Formula & Space group & Case & Theory & Remark & Result & lab value \\
\hline
ZrGe2O6 & C2/c & Y substituting for Zr, 1 in 4 & DFT-HSE06 & - & theoretical widest gap near the Fermi level 4.959 eV; theoretical gap between filled and empty levels 0.209 eV; net spin moment of the cell 1 μB; largest spin moment on one atom 0.367 μB & - \\
monoclinic SrZn₂Sn₂ & P2₁/m & - & r²SCAN+rVV10 & - & formation energy -0.42 eV per atom & - \\
orthorhombic Pb₃ZnSTeSe₂ & Amm2 & - & DFT-HSE06 & doubtful: it relaxed to a cell whose proportions differ from the given one's by over 8% & mean electron effective mass 0.30 electron masses & - \\
tetragonal Cu₂InAlS₄ & I-42m & - & DFT-r2SCAN & - & lattice constant a 5.414 Å; lattice constant c 10.73 Å; density 4.192 g/cm³; mean distance to the nearest neighbour 2.304 Å; shortest distance between two atoms 2.267 Å & - \\
tetragonal Cu₂InAlSe₄ & I-42m & (100) face, film 11.3 angstroms in thickness & DFT-HSE06 & - & electron affinity 3.94 eV & - \\
tetragonal ScFe₄As₂ & P4₂/mnm & (100) face, film 6.9 angstroms in thickness & DFT-HSE06 & - & net magnetic moment 1.52 μB per atom & - \\
rhombohedral Ta₂V₃Cu & R-3m & - & DFT-HSE06 & - & density of states within about 0.4 eV of the Fermi level 0.802 states/eV per atom & - \\
cubic TmNi₄In & F-43m & neutral V_{In}, simulation box of 24 atoms & DFT-PBEsol & - & spin polarisation near the Fermi level -57.54 %; largest spin moment on one atom 1.487 μB & - \\
monoclinic MgBrAt & C2/m & - & DFT (LDA) & - & volume 30.9 Å³ per atom & - \\
Sn3Ge6Si & Cm & Sb substituting for Ge (site 2 of 6), 1 in 18 & DFT-HSE06 & - & density of states within about 0.4 eV of the Fermi level 0.162 states/eV per atom & - \\
trigonal FeCo₃Ni₂ & P3m1 & - & DFT-HSE06 & - & density of states within about 0.2 eV of the Fermi level 0.367 states/eV per atom; spin polarisation near the Fermi level -47.40 %; largest spin moment on one atom 3.095 μB & - \\
Ca3Ir2Zn3 & Cmcm & - & MGGAC & - & theoretical band gap 0.00 eV & - \\
monoclinic Rh₂In₉ & P2₁/c & - & DFT-r2SCAN & - & volume 21.9 Å³ per atom & - \\
CaIrP & - & slab cut parallel to the (100) plane, ca. 8 Å thick, in the ordered crystal's own setting, outermost Ca sites occupied by La & vdW-DF-C09 & - & density of states within about 0.2 eV of the Fermi level 0.495 states/eV per atom & - \\
trigonal BiSb₂Te₃ & P-3m1 & neutral V_{Te} (next to 3 Bi and 3 Sb), 48-site supercell, all Δμ = 0 relative to the elemental phases & MS1 & doubtful: it includes the strain energy of another functional's geometry & formation energy 1.84 eV & - \\
chalcopyrite MgGeP₂ & - & Si_{Ge}, substituted fraction x = 1/10 & DFT-HSE06 & - & theoretical widest gap near the Fermi level 2.117 eV; theoretical gap between filled and empty levels 2.117 eV & undoped MgGeP2 (sphalerite, F-43m): band gap = 2.0 eV \\
In4Ga4P3As5 & Pm & neutral Ga vacancy (site 3 of 4), 32-atom cell, from the pure elements & SevenNet-l3i5 (machine-learned potential) & - & formation energy 2.49 eV & - \\
monoclinic K₂AgAuSeS & Cm & - & MACE-MPA-0 (machine-learned potential) & - & shear modulus (Hill average) 14.69 GPa; Young's modulus (Hill average) 38.13 GPa; highest zone-centre vibration of the computed cell 241.3 cm⁻¹; energy of mixing from K2AgAuS2 and K2AgAuSe2 in the P-6m2 structure -0.442 meV/atom; Poisson's ratio (Hill average) 0.298; longitudinal speed of sound in a polycrystal 3.207 km/s & - \\
orthorhombic CaGe₂O₅ & - & Bi_{Ca}, substituted fraction x = 1/4 & LAK & doubtful: it includes the strain energy of another functional's geometry & substitution energy 6.98 eV & - \\
trigonal NiCuAl₃ & P3m1 & - & MACE-MPA-0 (machine-learned potential) & - & elastic constant C44 74.13 GPa; Poisson's ratio (Hill average) 0.252 & - \\
CdHg4ZnS6 & Cm & - & DFT-r2SCAN & - & volume 24.7 Å³ per atom & - \\
monoclinic Hf₂ZrTiO₂ & C2/m & - & DFT-PBEsol & - & volume 14.5 Å³ per atom & - \\
cubic RhAuCuZn & F-43m & neutral V_{Zn}, 32-site supercell, all Δμ = 0 relative to the elemental phases & DFT-HSE06 & doubtful: it includes the strain energy of another functional's geometry & formation energy 2.35 eV & - \\
Y4SeS3Te2 & C2 & - & DFT-HSE06 & - & mean distance from Se to its 4 nearest neighbours 2.819 Å; mean distance from S to its 4 nearest neighbours 2.733 Å & - \\